compound, symmetry, system, method, result
Pt₄NiLa₂Sb₃, "P4̄m2, No. 115", 121Sb Mössbauer spectrum, r²SCAN, mean IS (vs. InSb) 2.19 mm/s
Ga₂CaBa, "Pnma, No. 62", -, r²SCAN, perceptual lightness L* 80; CIE 1976 a* coordinate -7; CIELAB b* 9; C* value in CIELAB color space 12
Ti4PdBi, C2/m, -, r²SCAN, Fermi-level density of states 0.87 per eV per atom
K₇O₂I₂Cl, "I4/mmm, No. 139", -, r2SCAN+rVV10, 3p orbital population per Cl atom (occupied states) 5.7; centroid of the occupied Cl 3p PDOS (E_VBM = 0) -4.39 eV
GaRh₂Li, "Fm3̄m, No. 225", -, r²SCAN, free-carrier plasma frequency 7.56 eV; rms electron group velocity at EF 7.69 ×10⁵ m/s; ρλ 6.92 ×10⁻¹⁶ Ω m²
SnRbSe₂S, "P1̄, No. 2", -, r2SCAN + spin-orbit coupling, SOC-induced valence-band spin splitting 0.00 meV; valence-band spin-splitting coefficient α 0.00 eV Å; energy separation of the spin-split conduction bands 0.00 meV; spin-splitting coefficient αCB 0.00 eV Å
LaY2Ru2, P4/mbm, -, r²SCAN, 4d orbital population per Ru atom (occupied states) 7.6; Ru 4d-band center vs. EF (occupied states) -1.73 eV
Na₄NiP₂O₇F₂, "Imma, No. 74", -, r2SCAN+U, Bader volume averaged over Na sites 9.0 Å^3; Bader volume averaged over Ni sites 8.6 Å^3; Bader volume averaged over P sites 2.9 Å^3; Bader volume averaged over O sites 17.3 Å^3; Bader volume averaged over F sites 15.9 Å^3
AcH₂I, "P3̄m1, No. 164", -, r2SCAN+rVV10, mh (∥ ab) 1.1 m_e; hole effective mass along the c axis 28 m_e
Remeika phase Sn₁₃Ir₄Ca₃, -, -, r²SCAN, stiffness coefficient c11 158 GPa; stiffness coefficient c12 49.8 GPa; stiffness coefficient c44 24.9 GPa
Rh₃Y, "P6₃/mmc, No. 194", -, r²SCAN, unscreened Drude plasma energy 3.78 eV; smallest principal Drude plasma energy ħω_p 3.32 eV; lowest bulk plasmon energy 10.14 eV; localized surface plasmon resonance quality factor −ε1/ε2 at 633 nm 0.41; solar absorptance of an opaque sample 32 %; T_vis of a 10 nm film 17 %
Sc4NiCu2Ag, R-3m, -, r²SCAN, incompressibility 99 GPa
Be₂ZnBaF₈, "C2/m, No. 12", -, r²SCAN, energy above the convex hull 36 meV per atom; cohesive energy (E_coh) 4.97 eV/atom; mass density 3.83 g/cc
TiZrSc, "P6̄m2, No. 187", -, r²SCAN, Bader volume averaged over Sc sites 14.5 Å^3; Bader volume averaged over Zr sites 23.4 Å^3; Bader volume averaged over Ti sites 26.4 Å^3
C₂₀H₂₀N₁₀NiO₂S₄, "P1̄, No. 2", -, r²SCAN, r2SCAN Eg w/o SOC 1.66 eV
Al₉Pt₄Sc₁₁, "Cmmm, No. 65", -, r²SCAN, E_f -0.83 eV/atom
ZrFeAs2, P4/nmm, -, r²SCAN, antiferromagnetic transition temperature 837 K; T_MFA 1790 K; TCW 1790 K; magnon energy bandwidth 584 meV
K2PO4, P21/c, -, r²SCAN, NN O–O separation 1.49 Å; P–O nearest-neighbor distance 1.51 Å; K–O nearest-neighbor distance 2.66 Å
Ba₂GeBi₂, "P2₁/c, No. 14", -, r2SCAN+rVV10, "b-axis hole mass mh,b 0.28 m_e; hole mass mh at 5 degrees from [101] 0.43 m_e; hole mass mh at 13 degrees from [101̄] 0.98 m_e"
Sr₂RbAtO₆, "R3̄, No. 148", -, r²SCAN, effective mass of electrons 0.82 m_e
Cd₂LiK₃H₈, "P3̄m1, No. 164", -, r2SCAN + spin-orbit coupling, SOC-induced valence-band spin splitting 0.00 meV; valence-band spin-splitting coefficient α 0.00 eV Å; energy separation of the spin-split conduction bands 0.00 meV; spin-splitting coefficient αCB 0.00 eV Å
FeRbFr₂F₆, "Fm3̄m, No. 225", -, r2SCAN+U shifted to the HSE06 gap, direct absorption onset at α = 10 μm⁻¹ 6.57 eV; direct-transition absorption coefficient α(589 nm) 0.00 per μm; theoretical maximum power conversion efficiency of a 0.5 μm thick solar cell from direct absorption 0.0 %
Ti₇ZrN₈, "Fm3̄m, No. 225", -, r²SCAN, V/N 9.8 Å^3/atom
Na₂PO₂N, "Cmc2₁, No. 36", -, r²SCAN, effective mass of electrons 0.52 m_e
K2AgU2Se6, C2/m, -, r2SCAN+rVV10, fully spin-polarised energy range at the top of the valence band 0.70 eV; spin splitting between the conduction band edges 1.06 eV
SnKCsSe₂S, "C2/m, No. 12", 119Sn Mössbauer spectrum, r2SCAN+rVV10, Sn Mössbauer isomer shift with respect to CaSnO₃ or SnO₂ 1.42 mm/s; Mössbauer quadrupole splitting of tin 1.20 mm/s; Vzz at the Sn nucleus -12.8 ×10²¹ V/m²; EFG asymmetry (Sn) 0.93
SnInSbSe, "R3m, No. 160", 121Sb Mössbauer spectrum, r2SCAN+rVV10, δ(Sb) relative to InSb -0.14 mm/s; quadrupole coupling eQV_zz at the Sb site 4.73 mm/s; Vzz at the Sb nucleus -10.8 ×10²¹ V/m²; EFG asymmetry (Sb) 0.00
SnZnLa₂Se₅, "Cmc2₁, No. 36", -, HSE, computed bandgap energy 0.92 eV
GaCoCu₂, "P4/mmm, No. 123", -, r²SCAN, on-site magnetic moment m_Co 1.74 μ_B
Y₆Ge₂SbTe₃, "C2/m, No. 12", -, r2SCAN+rVV10, Vzz at the Ge nucleus 0.99 ×10²¹ V/m²; EFG asymmetry (Ge) 0.32; magnitude of CQ(Ge) 4.69 MHz; highest-frequency Ge NQR line 0.776 MHz; Vzz at the Sb nucleus 1.67 ×10²¹ V/m²; EFG asymmetry (Sb) 0.56
Y₄NSe₂S, "P2/m, No. 10", -, r²SCAN, average Y Bader charge 1.72 e; average N Bader charge -2.12 e; average Se Bader charge -1.51 e; average S Bader charge -1.75 e
NbCoRa₂O₆, "I4/mmm, No. 139", -, r2SCAN+U, mass density 8.30 g/cc; formation enthalpy with spin-orbit coupling -2.654 eV/atom